DFT results

crystal, symmetry, system, method, remark, result
amorphous indium gallium oxide (1:1 In:Ga) with one O replaced by N, -, "at an O site originally bonded to Ga at 1.84 Å, Ga at 1.85 Å, In at 2.18 Å", r2SCAN meta-GGA, "a learned potential made the glass; not checked against measurements, and a related check on crystals missed; the RPA puts such levels lower in energy; one site in one model", trap depth E_c − E_t (-1/+1) 1.12 eV
elemental ruthenium (Ru), No. 194, Ag substituting for Ru at the unstable stacking fault for 1/3[1̄21̄0] slip on (101̄0), r2SCAN meta-GGA, not checked against measurements; the reference site may not be converged, segregation energy at the site closest to the fault plane (negative = bound) -0.586 eV
"clean Si(001)-2×1, with one Sn atom just under the site", -, "reaction SiH4(g) → SiH3* + H* (dissociative adsorption) at the two atoms of one dimer (bare Si and bare Si), 2.36 nm² cell", rev-vdW-DF2//r2SCAN+rVV10, r2SCAN+rVV10 missed its lab check on barriers, "surface reaction barrier from the adsorbed reactant, E_act 0.29 eV; E_TS − E(separated reactants) -0.03 eV; barrier for the reverse reaction 1.98 eV"
amorphous In-Ga-Zn oxide (In:Ga:Zn = 1:2:1), -, "O atom (bonded to 3 Zn; 3.00 Å from the defect) at an O vacancy holding one H (charge +1; as H on metal; the missing O was bonded to 1 In, 2 Ga and 1 Zn; nearest metals Zn at 1.9 Å, In at 2.0 Å, Ga at 2.4 Å, Ga at 2.9 Å and Ga at 3.2 Å)", LAK on r2SCAN geometries, such values missed their lab check; a learned potential made the glass; includes a lasting rearrangement of the glass, C_Q (e²qQ/h) of ¹⁷O 3.04 MHz
dissociative attachment process e + HfHF → F⁻ + HfH in the gas phase, -, -, PBE0-D3(BJ)//ωB97X-D3(BJ), not checked against measurements, thermodynamic threshold (T = 0 K) 3.53 eV
gas-phase reaction ZnH(OEt) → ZnH + OEt, -, -, a collision-limit estimate on CCSD(T)//PBE0-D3(BJ), not checked against measurements, "upper-bound log10 k(p→∞) at 200 °C, with k in s⁻¹ -24.7; upper-bound log10 k(p→∞) at 300 °C, with k in s⁻¹ -17.2; upper-bound log10 k(p→∞) at 400 °C, with k in s⁻¹ -12.0"
ZnF₂(110) facet, -, "reaction Zn* + F* + SiI4(g) → ZnI* + SiFI3(g) at a top Zn atom (originally bonded to 5 F), 1.65 nm² cell", HSE06-D3(BJ)//r2SCAN+rVV10, not checked against measurements, ΔE of ligand uptake -0.99 eV
"Gd:Hf₀.₅Zr₀.₅O₂ in the antipolar Pbca phase, 12.5 cation% Gd, with compensating V_O on 3.12% of O sites", -, "stress-free, one quasi-random Hf14Zr14Gd4O62 cell", HSE06 on r2SCAN+rVV10 geometries, not checked against measurements; 4f levels left out, "HOMO energy relative to the polar Pca2_1 phase, anion-aligned -0.06 eV; conduction-band offset relative to the polar Pca21 phase (anion-aligned) -0.05 eV"
monoclinic gallium sesquioxide, -, "copper at the gallium position, charge +1, spin 3/2, on the Ga site with 6 O at a mean 2.00 Å, about Cs symmetry, nucleus: O with 3 Ga at 1.88 to 2.10 Å and 1 Cu at 1.94 Å, 1.94 Å from the atom with the most spin", r2SCAN on HSE06 geometries, in a test radical the isotropic part was over 25% off the all-electron value, isotropic hyperfine parameter a for ¹⁷O -21.0 MHz; ¹⁷O anisotropic HFCC A_aniso (A∥ = A_iso + 2A_aniso) -11.5 MHz
bare C54-TiSi₂(001) slab, -, "reaction Ru(tmm)(CO)3 → Ru(tmm)(CO)2* + CO* (Ru(tmm)(CO)3 = tricarbonyl(trimethylenemethane)ruthenium) at a full inhibitor layer of pyridine (bound by pyridine → C5H4N* + H*; 3.8 per nm²), less one molecule per cell,, 1.57 nm² cell, gas at 10 Pa", transition-state theory on rev-vdW-DF2//r2SCAN+rVV10, "not checked against measurements; from a constrained structure, not a true saddle; the slab has a lower form; the top may be a constrained point on the way into the layer; with estimated vibrations", log10(k/s⁻¹) from the adsorbed state at 250 °C -11.1
"dissociative (e,2e) reaction of gas-phase POBr₂ leading to neutral POBr and the Br⁺ ion", -, -, r2SCAN-D4//ωB97X-D3(BJ), not checked against measurements, thermodynamic threshold (T = 0 K) 13.24 eV
adsorbed Ag cluster of size n = 4 on Si(111) whose top Si atoms each carry one H, -, "lowest form found, unreacted with the surface", HSE06+D3(BJ)//r2SCAN+rVV10, the same calculation in r2SCAN+rVV10 missed its lab check; rests on an intact structure that is metastable against reacting with the surface, energy gain per atom on clustering of isolated adatoms (positive if clustering is favorable) 0.91 eV; mean adsorption energy per atom relative to free atoms (positive = exothermic) 1.44 eV; reaction energy for dissociation into adsorbed fragments of 2 and 2 atoms 1.05 eV
bare W(110) facet, -, "reaction N2H4 → NH2* + NH2* (dissociative adsorption), 1.13 nm² cell", transition-state theory on r2SCAN+rVV10, this method missed its lab check on barriers, log10 of the rate constant in s⁻¹ from the adsorbed state at 100 °C 9.5; log10 of the rate constant in s⁻¹ from the adsorbed state at 200 °C 10.3; log10 of the rate constant in s⁻¹ from the adsorbed state at 300 °C 10.9; log10 of the rate constant in s⁻¹ from the adsorbed state at 400 °C 11.3
"benzaldehyde adsorbed on Si0.5Ge0.5(100)-(2×1), with one H on each dimer atom", -, "coverage 0.82 per nm², intact", r2SCAN+rVV10, "one random arrangement of the alloy; at best metastable, as a reacted form is lower in r2SCAN+rVV10", adsorbate net charge from Bader analysis -0.03 e; adsorbate-induced shift of the vacuum level -0.83 eV
Mn-doped orthorhombic Pbcn Hf₀.₅Zr₀.₅O₂ with 3.12% of cation sites doped and charge-compensating O vacancies on 1.56% of O sites, -, "stress-free, one quasi-random Zr16Hf15MnO63 cell", HSE06 on r2SCAN+rVV10 geometries, not checked against measurements, "energy difference from the polar Pca2_1 phase, E − E(Pca2_1) 40.4 meV per formula unit"
intermediate in the gas-phase ligand-exchange reaction HfCl₄ + SiH₂Cl₂ → HfHCl₃ + SiHCl₃, -, "singlet, with both the old and the new bonds", PW6B95-D3(BJ)//ωB97X-D3(BJ), not checked against measurements, "H_rel (298 K, separated reactants as zero) 79.8 kJ/mol"
pre-reaction complex in the gas-phase reaction of Al(CH₃)₃ with cyclo[NHSiH₂NHSiH₂] to give Al(NHSiH₂NHSiH₂CH₃)(CH₃)₂, -, singlet; second reactant: a molecular model of a silazane ring of two Si; surface modeled: silicon nitride, PW6B95-D3(BJ)//ωB97X-D3(BJ), not checked against measurements; a structure keeps a stray imaginary mode, "H_rel (298 K, separated reactants as zero) -85.7 kJ/mol"
dissociative attachment process e + V(O)H₃ → O⁻ + VH₃ in the gas phase, -, -, ωB97M-V//ωB97X-D3(BJ), "not checked against measurements; unsure, as CCSD(T) disagrees", thermodynamic threshold (T = 0 K) 4.33 eV
antiparallel bilayer of BN sliding from Ab Ba to Ab Cb stacking, -, "sites lettered from the bottom, anions in capitals", r2SCAN+rVV10, -, in-plane lattice constant held at the single-layer value 2.498 angstrom
gas-phase Br-loss channel [HfOBr₂]⁺ → [HfOBr]⁺ + Br, -, -, ωB97M-V//ωB97X-D3(BJ), not checked against measurements, E_diss at 0 K 1.68 eV
Mo₃B₂, No. 127, -, RPBE + Boltzmann transport, the same calculation in r2SCAN missed its lab check, "ρ_a(295 K), phonon-limited 20.3 micro-ohm cm; ρ_ph along the c axis at 295 K 31.5 micro-ohm cm; phonon-limited electrical resistivity at 295 K, averaged over directions 23.1 micro-ohm cm"
wurtzite GaN, -, "(0001) film at -3% biaxial strain, single domain", DFT (PBEsol), not checked against measurements, "substrate-clamped piezoelectric constant d33,f in the out-of-plane direction 1.02 pm/V"
single gas-phase pair of neutral Y and Zr atoms, -, "lowest electronic state found, spin-unrestricted", scalar-relativistic Hartree-Fock, unlike r2SCAN's, net number of unpaired electrons at 1.1 Å 3; net number of unpaired electrons at 1.6 Å 5; net number of unpaired electrons at 2 Å 7; net number of unpaired electrons at 2.2 Å 7
"a-InGaZnO₄ (low density, 5.24 g/cc)", -, "O atom (bonded to 1 In and 2 Zn; 3.88 Å from the defect) at an O vacancy holding one H (charge +1; as H on metal; the missing O was bonded to 2 In and 2 Zn; nearest metals In at 2.2 Å, Zn at 2.3 Å, Zn at 3.2 Å, In at 3.3 Å and Ga at 3.5 Å)", LAK on r2SCAN geometries, such values missed their lab check; a learned potential made the glass; includes a lasting rearrangement of the glass, C_Q (e²qQ/h) of ¹⁷O 3.94 MHz